DFT results

crystal  symmetry  case  functional  remark  specific surface energy [J m⁻²]
cobalt(II) pyrophosphate  P2_1/c, No. 14  (010)-oriented surface, thickness t = 14.5 Å  r2SCAN+rVV10  not the ground state  0.85
samarium oxyfluoride  Pnma, No. 62  (001)-oriented surface, thickness t = 10.2 Å  GGA-PBEsol  -  0.80
Ag4CuIn  P3m1  (11-20) surface, 4.4 Å film  HSE12  doubtful: it includes the strain energy of another functional's geometry  0.81
Ta4Nb2C5  C2/m, No. 12  (110)-oriented surface, thickness t = 4.5 Å  r²SCAN  -  3.03
Ir5Pt  Cmmm, No. 65  (010)-oriented surface, thickness t = 11.6 Å  MACE-MPA-0 (machine-learned potential)  -  3.00
TiTaMo2  Cmcm, No. 63  (010)-oriented surface, thickness t = 8.9 Å  HSE03  doubtful: it includes the strain energy of another functional's geometry  2.54
Fe2PtNi  R-3m, No. 166  (10-10)-oriented surface, thickness t = 6.0 Å  r²SCAN  doubtful: it includes the strain energy of another functional's geometry  1.97
rubidium hydrogen sulfide  P2_1/m, No. 11  (010)-oriented surface, thickness t = 5.0 Å  HSE12s  doubtful: it includes the strain energy of another functional's geometry  0.18